Calculated properties

| compound | space group | system | method | remark | bulk modulus [GPa] | experiment |
|---|---|---|---|---|---|---|
| GaAlCo2Ir2Ca4 | C2, #5 | - | MACE-MPA-0 (machine-learned potential) | - | 71 | - |
| TaPd5Zn4 | P4/mmm | - | MACE-MPA-0 (machine-learned potential) | - | 144 | - |
| Sn3TiS7Se | R3m, #160 | - | PET-MAD-S 1.6 (machine-learned potential) | - | 46 | - |
| NiCo3Ge4 | C2/m, #12 | - | DFT-r2SCAN | - | 164 | - |
| NbO2 | C2/m, #12 | - | SevenNet-l3i5 (machine-learned potential) | - | 118 | NbO2 (tetragonal, I41/a): bulk modulus = 235.8 GPa (298 K, adiabatic, Hill average from single-crystal constants, ultrasonic pulse) |
| TaMo3C2N2 | R-3m, #166 | - | PET-OMat-S (machine-learned potential) | - | 318 | - |
| Sn2LaKO6 | P4/mmm, #123 | - | MACE-MPA-0 (machine-learned potential) | - | 148 | - |
| Bi2ZnZr6 | P-62m, #189 | - | DFT-r2SCAN | - | 108 | - |
| CuPdRh6 | C2, #5 | - | PET-OMAD-S (machine-learned potential) | - | 254 | - |
| YRu3AlP | P-6m2 | - | PET-OMat-S (machine-learned potential) | - | 164 | - |
| InRh2Nb2 | I4/mmm, #139 | - | MACE-MPA-0 (machine-learned potential) | - | 119 | - |
| GaCuLa | P63/mmc, #194 | - | PET-OMAD-S (machine-learned potential) | - | 64 | - |
| Al9NiRu2Cu4 | P4mm, #99 | - | PET-OMat-S (machine-learned potential) | - | 128 | - |
| Al2Ni5Fe | I4/mmm, #139 | - | PET-OMat-S (machine-learned potential) | - | 165 | - |
| Ga4AuPdSc2 | Amm2, #38 | - | MACE-MPA-0 (machine-learned potential) | - | 102 | - |
| In4GeSb2Te | I-42m, #121 | - | DFT-r2SCAN | - | 43 | - |
| InLaRb2Te4 | P2/m, #10 | - | DFT-r2SCAN | - | 27 | - |
| MnCo2Ni9 | P4/mmm | at 4 GPa | DFT-r2SCAN | - | 222 | - |
| Ru4Ir2MoW | Amm2, #38 | - | PET-OMat-S (machine-learned potential) | - | 294 | - |
| Sn2Pb3S3Te2 | R3m, #160 | - | PET-OMAD-S (machine-learned potential) | - | 47 | - |
| LaMg2Ba | Fm-3m, #225 | - | DFT-r2SCAN | - | 24 | - |
| La3Ga | P4/mmm | - | DFT-HSE06 | doubtful: it relaxed to a cell whose proportions differ from the given one's by over 8% | 31 | - |
| Ta4Pt3 | P6/mmm | - | EAM (force field) | - | 183 | - |
| CoZnC4N4Se4 | I-4, #82 | - | MACE-MPA-0 (machine-learned potential) | - | 6 | - |